Simulation summary

| formula | symmetry | method | V/N [Å^3/atom] |
|---|---|---|---|
| trigonal C2P2TiV3 | P3m1 | PET-OMat-S (machine-learned potential) | 11 |